Computed values

1. FrVS2 (space group C2/c): r²SCAN+rVV10 shifted to the HSE06 gap refractive index along the b axis at 589 nm 2.17, index of refraction for 589 nm light polarized perpendicular to the bc-plane 2.19, refractive index along the c axis at 589 nm 2.87
2. K2NaNbOF5 (space group I4mm): r²SCAN shifted to the HSE06 gap RI at 589 nm (polarization ⊥ c) 1.48, refractive index along the c axis at 589 nm 1.60